We ran HSE06 on r2SCAN geometries on an H atom (of a hydroxyl; nearest O at 0.978 and 2.25 Å; its O has Ga at 1.93 Å (which has 4 O), Ga at 1.95 Å (5 O)) at interstitial H (charge +1; as a hydroxyl; nearest metals Ga at 2.4 Å, Ga at 2.5 Å, Zn at 2.7 Å, Ga at 3.0 Å and Ga at 3.1 Å) in amorphous InGaZnO4 (a-InGaZnO4) (remark: such values missed their lab check, which had only other elements; a learned potential made the glass) and found that its quadrupole coupling C_Q of ²H is 0.261 MHz and its field-gradient asymmetry η is 0.08.